Computed values

RPA@r2SCAN predicts that NaLi5O6 (Cm) has a LiO–NaO mixing energy (C2/m endmembers as reference) of 18.61 meV per atom.

r2SCAN+D3(BJ) gives Na2LiO3 (Cm) (remark: doubtful: it includes the strain energy of another functional's geometry) a LiO–NaO mixing energy (C2/m endmembers as reference) of 39.91 meV per atom.